Simulation summary

crystal	symmetry	system	method	result
CaPb2Te3	Immm	(010) surface, 16.0 Å film	PBEsol	electron affinity χ 3.46 eV
In₃B₂PAs₄ (010)	Imm2, #44	d_slab = 7.6 Å	rev-vdW-DF2	calculated bandgap 0.00 eV
In3Te2SeS	P-1	-	PET-OMat-S (machine-learned potential)	elastic Debye temperature θD 189.3 K
Hf3VS4Se4	Pm	sheet, 1 layer	BEEF-vdW	vacuum work function 5.99 eV